formula & space group & theory & result \\
\hline
CsSO3F & P2_1/c & r²SCAN & F 2p electron count per atom (filled states) 5.5; centroid of the occupied F 2p PDOS (E_VBM = 0) -4.65 eV \\
Ti3Pt2Ga3 & P-62m & r²SCAN & Ga 4p electron count per atom (filled states) 2.3; occupied Ga 4p band centre relative to EF -3.33 eV \\
Zr3Fe8Ga & P3m1 & r²SCAN & Ga 4p electron count per atom (filled states) 2.6; occupied Ga 4p band centre relative to EF -3.24 eV \\
La2Rh2In3 & C2/m & r²SCAN & La 5d electron count per atom (filled states) 2.1; occupied La 5d band centre relative to EF -2.35 eV; La 4f electron count per atom (filled states) 0.2; occupied La 4f band centre relative to EF -1.66 eV; Rh 4d electron count per atom (filled states) 8.4; occupied Rh 4d band centre relative to EF -2.30 eV \\
Rb2TbErTe4 & P2/m & r2SCAN+rVV10 & Te 5p electron count per atom (filled states) 4.8; centroid of the occupied Te 5p PDOS (E_VBM = 0) -1.72 eV \\
MgSiF6·6H2O & P2_1/c & r2SCAN+rVV10 & H 1s electron count per atom (filled states) 0.3; centroid of the occupied H 1s PDOS (E_VBM = 0) -6.04 eV; Si 3p electron count per atom (filled states) 0.6; centroid of the occupied Si 3p PDOS (E_VBM = 0) -5.04 eV; O 2p electron count per atom (filled states) 5.1; centroid of the occupied O 2p PDOS (E_VBM = 0) -2.76 eV \\
Ca2AgAl & P4/mmm & r²SCAN & Ag 4d electron count per atom (filled states) 9.9; occupied Ag 4d band centre relative to EF -4.94 eV; Al 3p electron count per atom (filled states) 2.9; occupied Al 3p band centre relative to EF -1.37 eV \\
C4H11GaN2S2 & P21/c & r2SCAN+rVV10 & Ga 4p electron count per atom (filled states) 1.5; centroid of the occupied Ga 4p PDOS (E_VBM = 0) -4.86 eV; C 2p electron count per atom (filled states) 2.8; centroid of the occupied C 2p PDOS (E_VBM = 0) -5.87 eV; S 3p electron count per atom (filled states) 4.8; centroid of the occupied S 3p PDOS (E_VBM = 0) -1.37 eV \\
Cu2Au3Zn3 & P-62m & r²SCAN & Cu 3d electron count per atom (filled states) 9.8; occupied Cu 3d band centre relative to EF -2.87 eV; Au 5d electron count per atom (filled states) 9.8; occupied Au 5d band centre relative to EF -5.17 eV; Zn 3d electron count per atom (filled states) 10; occupied Zn 3d band centre relative to EF -7.72 eV \\
K3SrCe2S6 & C2/m & r2SCAN+rVV10 & K 3p electron count per atom (filled states) 6.0; occupied K 3p band centre relative to EF -13.71 eV; Ce 5d electron count per atom (filled states) 2.0; Ce 4f electron count per atom (filled states) 1.1; occupied Ce 4f band centre relative to EF -0.88 eV; S 3p electron count per atom (filled states) 4.9 \\
ScZrPd4Ga2 & P-6m2 & r²SCAN & Sc 3d electron count per atom (filled states) 1.6; occupied Sc 3d band centre relative to EF -2.21 eV; Zr 4d electron count per atom (filled states) 2.8; occupied Zr 4d band centre relative to EF -2.51 eV; Pd 4d electron count per atom (filled states) 9.2; occupied Pd 4d band centre relative to EF -3.65 eV \\
La3Mg3Pd2Au & P-62m & r²SCAN & Au 5d electron count per atom (filled states) 9.7; occupied Au 5d band centre relative to EF -5.13 eV \\
Cs2MoSCl5 & I4mm & r2SCAN+U+rVV10 & Cs 5p electron count per atom (filled states) 6.0; centroid of the occupied Cs 5p PDOS (E_VBM = 0) -6.19 eV; Mo 4d electron count per atom (filled states) 4.5; S 3p electron count per atom (filled states) 4.2; centroid of the occupied S 3p PDOS (E_VBM = 0) -1.70 eV; Cl 3p electron count per atom (filled states) 5.5 \\
Sr3PdPt8 & R-3m & r²SCAN & Pd 4d electron count per atom (filled states) 9.4; occupied Pd 4d band centre relative to EF -2.88 eV; Pt 5d electron count per atom (filled states) 9.1; occupied Pt 5d band centre relative to EF -3.12 eV \\
Cu2PuCl6 & P2_1/c & r2SCAN+U+rVV10 & Cu 3d electron count per atom (filled states) 9.8; centroid of the occupied Cu 3d PDOS (E_VBM = 0) -1.39 eV; Pu 6d electron count per atom (filled states) 2.2; Pu 5f electron count per atom (filled states) 5.0; centroid of the occupied Pu 5f PDOS (E_VBM = 0) -1.47 eV; Cl 3p electron count per atom (filled states) 5.3 \\
Sr3In8Sn3 & Immm & r²SCAN & Sn 5p electron count per atom (filled states) 2.6; occupied Sn 5p band centre relative to EF -2.92 eV \\
C8H5F6NO4S2 & Fdd2 & r2SCAN+rVV10 & N 2p electron count per atom (filled states) 3.7; centroid of the occupied N 2p PDOS (E_VBM = 0) -5.20 eV; S 3p electron count per atom (filled states) 1.6; centroid of the occupied S 3p PDOS (E_VBM = 0) -7.33 eV; F 2p electron count per atom (filled states) 5.2; centroid of the occupied F 2p PDOS (E_VBM = 0) -6.22 eV \\
Si & Imma & r²SCAN & Si 3p electron count per atom (filled states) 2.8; centroid of the occupied Si 3p PDOS (E_VBM = 0) -3.38 eV \\
ZrAg3 & Pmmn & r²SCAN & Zr 4d electron count per atom (filled states) 3.2; occupied Zr 4d band centre relative to EF -2.15 eV; Ag 4d electron count per atom (filled states) 9.7; occupied Ag 4d band centre relative to EF -5.22 eV \\
Ra2EuTeO6 & Fm-3m & r²SCAN & Eu 5d electron count per atom (filled states) 1.0; occupied Eu 5d band centre relative to EF -5.77 eV; Eu 4f electron count per atom (filled states) 6.7; occupied Eu 4f band centre relative to EF -0.18 eV; Te 5s electron count per atom (filled states) 0.8; occupied Te 5s band centre relative to EF -12.36 eV \\
NdPdAs & P6_3/mmc & r²SCAN & As 4p electron count per atom (filled states) 3.9; occupied As 4p band centre relative to EF -3.59 eV \\
HfTaTc2 & Fm-3m & r²SCAN & Hf 5d electron count per atom (filled states) 3.0; occupied Hf 5d band centre relative to EF -2.30 eV; Ta 5d electron count per atom (filled states) 3.8; occupied Ta 5d band centre relative to EF -2.39 eV; Tc 4d electron count per atom (filled states) 6.2; occupied Tc 4d band centre relative to EF -2.07 eV \\
Ta3W2Rh & P4/mmm & r²SCAN & Ta 5d electron count per atom (filled states) 3.9; occupied Ta 5d band centre relative to EF -2.74 eV; W 5d electron count per atom (filled states) 5.1; occupied W 5d band centre relative to EF -2.36 eV; Rh 4d electron count per atom (filled states) 8.2; occupied Rh 4d band centre relative to EF -3.56 eV \\
PuNbO6 & R-3 & r2SCAN+U & O 2p electron count per atom (filled states) 4.5; centroid of the occupied O 2p PDOS (E_VBM = 0) -2.16 eV \\
Y3Mg4Cu4 & Immm & r²SCAN & Y 4d electron count per atom (filled states) 2.4; occupied Y 4d band centre relative to EF -1.76 eV; Cu 3d electron count per atom (filled states) 9.8; occupied Cu 3d band centre relative to EF -3.21 eV \\
PaOSeCl & R3m & r2SCAN+rVV10 & Pa 6d electron count per atom (filled states) 2.0; centroid of the occupied Pa 6d PDOS (E_VBM = 0) -4.01 eV; Pa 5f electron count per atom (filled states) 1.6; centroid of the occupied Pa 5f PDOS (E_VBM = 0) -2.15 eV; O 2p electron count per atom (filled states) 4.5; centroid of the occupied O 2p PDOS (E_VBM = 0) -4.34 eV \\
Ba2Ag8S7 & Pmn2_1 & r²SCAN & Ag 4d electron count per atom (filled states) 9.8; centroid of the occupied Ag 4d PDOS (E_VBM = 0) -3.72 eV; Ba 5p electron count per atom (filled states) 6.0; centroid of the occupied Ba 5p PDOS (E_VBM = 0) -12.74 eV; S 3p electron count per atom (filled states) 5.0; centroid of the occupied S 3p PDOS (E_VBM = 0) -2.92 eV \\
LaMgPt2Al & I-4m2 & r²SCAN & Al 3p electron count per atom (filled states) 2.4; occupied Al 3p band centre relative to EF -3.43 eV \\
USiAsO & Pmmn & r²SCAN & As 4s electron count per atom (filled states) 1.5; occupied As 4s band centre relative to EF -11.11 eV; As 4p electron count per atom (filled states) 3.5; occupied As 4p band centre relative to EF -3.09 eV; O 2p electron count per atom (filled states) 4.6; occupied O 2p band centre relative to EF -5.69 eV \\
C7H8N2 & I-4 & r2SCAN+rVV10 & C 2p electron count per atom (filled states) 2.8; centroid of the occupied C 2p PDOS (E_VBM = 0) -4.37 eV; H 1s electron count per atom (filled states) 0.6; centroid of the occupied H 1s PDOS (E_VBM = 0) -5.84 eV; N 2p electron count per atom (filled states) 4.1; centroid of the occupied N 2p PDOS (E_VBM = 0) -3.73 eV \\
TaIrSe4 & Cm & r2SCAN+rVV10 & Ir 5d electron count per atom (filled states) 7.6; centroid of the occupied Ir 5d PDOS (E_VBM = 0) -3.24 eV; Ta 5d electron count per atom (filled states) 3.8; Se 4p electron count per atom (filled states) 4.3; centroid of the occupied Se 4p PDOS (E_VBM = 0) -3.25 eV \\
Zr6NbIn5 & Cmmm & r²SCAN & Zr 4d electron count per atom (filled states) 3.1; occupied Zr 4d band centre relative to EF -1.55 eV; Nb 4d electron count per atom (filled states) 4.3; occupied Nb 4d band centre relative to EF -1.33 eV; In 5s electron count per atom (filled states) 1.1; occupied In 5s band centre relative to EF -6.13 eV \\